Simulation summary

1. B-substituted wurtzite GaN (4.17% cation-site substitution), (0001) film, +2% biaxial strain, Ga₄₆B₂N₄₈ SQS cell, homogeneous polarization switching via the h-BN-like structure: r²SCAN Ps along c (ΔP/2) 128.7 μC cm⁻²
2. bare Mo(110) slab, O atom (in C10H14CuO4; bonded to C, and to 2 Mo of the surface; O-C 1.32 Å, O-surface Mo 2.17 to 2.22 Å) of the adsorbed product of the step Cu(acac)2 → Cu(acac)* + acac*, areal coverage of 0.89 per square nanometer: PBEsol ΔSCF on r²SCAN+rVV10 geometries (remark: its lab check passed, but had no case like this; the product may have lower forms) O 1s XPS peak position on a Fermi-referenced binding-energy scale calibrated with one measured line 532.34 eV
3. gaseous Cu(thd)⁺, doublet, cation of: (2,2,6,6-tetramethyl-3,5-heptanedionato)copper: ωB97X-D3(BJ) ZPE 7.745 eV
4. a 2-atom Ir cluster on bare AlN(10-10), lowest form found, unreacted with the surface: rev-vdW-DF2 (remark: the same calculation in r2SCAN+rVV10 missed its lab check) Eb = [n E_adatom/slab − E_cluster/slab − (n − 1) E_slab]/n 1.05 eV, single-atom removal energy, referenced to an isolated adatom on the surface 2.11 eV, energy per metal atom referenced to the bulk phase of the metal 2.61 eV, Eb = (E_slab + n E_atom − E_cluster/slab)/n 5.10 eV